Simulation summary

TaRuFe2 in P4/mmm was studied in MS1, where its electronic density of states near the Fermi level (within about 0.2 eV) equals 0.536 states/eV per atom, its mean Fermi speed equals 4.512 10⁵ m/s, its spin polarization near E_F equals -46.66 % and its largest local spin magnetic moment μ_spin equals 1.334 μB.